DFT results

crystal	system	functional	result
gaseous GaMe(NH2)	name: amido(methyl)gallium	ωB97M-V without VV10//ωB97X-D3(BJ)	permanent dipole moment 0.49 D
isolated neutral Be–N diatomic system	μ < 0 if N is δ−, lowest-energy electronic solution found	scalar-relativistic r2SCAN	dipole moment at R = 1.2 Å -4.76 D; dipole moment at R = 1.3 Å -3.83 D
gaseous TiCl3(OtBu)	-	PBE0-D3(BJ)	dipole moment μ 4.39 D; E(HOMO) -8.91 eV; calculated energy difference between the LUMO and the HOMO 6.17 eV; zero-point vibrational energy 341.8 kJ mol⁻¹; S°(298 K) 485 J/(mol K); harmonic vibrational frequency of the most intense IR band 1098 cm-1
gaseous AsBr	name: arsenic monobromide	ωB97M-V without VV10//ωB97X-D3(BJ)	permanent dipole moment 1.19 D